First-principles data

We ran r²SCAN on r²SCAN+rVV10 geometries on a surface Co atom (bonded to 9 Co, and to Zn of the adsorbate; level with the adsorbate-free surface's top heavy atom; one of 3 alike) beside reacted ZnMe2 (split into CH3Zn (on Co) and CH3 (on Co)) on bare Co(0001) surface (coverage 1.19 per nm²) (remark: other products may be lower) and found that its Q_Bader of Co (ground state) is -0.09 e, its atoms-in-molecules (AIM) charge on Co with the core vacancy present and its charge counted is -0.17 e, its spin magnetic moment localised on the cobalt site in the ground state (GS) is 1.79 μ_B and its spin magnetic moment localised on the cobalt site with the core-level vacancy present is 0.47 μ_B.